DFT results

formula  space group  case  functional  remark  result
Hf3RhAu2Al3  P-62m  -  PET-MAD-S 1.6 (machine-learned potential)  -  E_f -0.8 eV atom⁻¹
Al4Ir2RhTi  R-3m, no. 166  (11-20)-oriented surface, d_slab = 6.4 Å  DFT (r2SCAN)  not the ground state  near-Fermi-level density of states (DOS, window half-width ≈ 0.2 eV) 0.448 states/eV per atom; degree of spin polarisation around EF 23.51 %; maximum atom-resolved spin moment 0.981 μ_B